{"formula": "AuAl", "sg": "P63/mcm", "xc": "r²SCAN+SOC", "mean atomic volume [A^3/atom]": 18.7}
{"formula": "211 MAX phase Nb2AlC", "case": "W substituting for Al, 1 out of 8", "xc": "HSE06", "remark": "doubtful", "ΔE_sub [eV]": 2.34}
{"formula": "(001)-oriented BaIrIn2 surface", "sg": "Cmcm", "case": "t_film = 16.1 Å", "xc": "r²SCAN+SOC", "remark": "doubtful: it includes the strain energy of another functional's geometry", "surface formation energy [J/m²]": 0.80}
{"formula": "K2HOBr", "sg": "P21/m", "case": "(100) surface, 6.3 Å film", "xc": "MACE-MPA-0 (machine-learned potential)", "surface formation energy [J/m²]": 0.22}
{"formula": "Sc3Pd2Al3Si", "sg": "P31m", "case": "Ag substituting for Pd, 1 out of 12", "xc": "HSE06", "remark": "doubtful: it includes the strain energy of another functional's geometry", "ΔE_sub [eV]": 1.95}
{"formula": "SrMoGeO5", "sg": "C2/c", "xc": "HSE06", "calculated largest E_g near the Fermi energy [eV]": 1.861, "calculated HOMO-LUMO gap [eV]": 1.206, "largest on-site spin moment [μB]": 1.221}
{"formula": "In3SeF7", "sg": "P3m1", "xc": "rVV10", "lowest optical phonon frequency at Γ (imaginary shown as negative) [1/cm]": 47.09}
{"formula": "CoPt3", "case": "slab model of the (111) surface, thickness ~11 Å, Ti replacing the outermost Co atoms", "xc": "r2SCAN", "density of states N(E) averaged over approximately E_F ± 0.2 eV [states/eV per atom]": 0.973, "electron spin polarization in an energy window around E_F [%]": -3.66, "largest on-site spin moment [μB]": 2.330}
{"formula": "BaSrTiMnSe6", "sg": "P3m1", "xc": "PBEsol", "formation energy from the elements [eV per atom]": -1.26}
{"formula": "Pd5AuAl6", "sg": "P2/m", "xc": "HSE06", "density of states N(E) averaged over approximately E_F ± 0.4 eV [states/eV per atom]": 0.223}
{"formula": "Ge3Si3N8", "sg": "P-6", "xc": "PBEsol", "median photon energy of the optical transitions [eV]": 8.830}
{"formula": "TiTa2Mo3", "sg": "P4/mmm", "xc": "PET-OMat-S (machine-learned potential)", "formation energy from the elements [eV per atom]": -0.13}